crystal  symmetry  method  result
tetragonal Bi5 Sn1 Y8  I-4  r²SCAN+rVV10  DOS at E_F 0.43 per eV per atom
monoclinic C10H16ClNO4  P2_1/m  r²SCAN+rVV10  average C Bader charge 0.01 e; average H Bader charge 0.12 e; average O Bader charge -1.06 e; average N Bader charge -1.15 e; average Cl Bader charge 3.32 e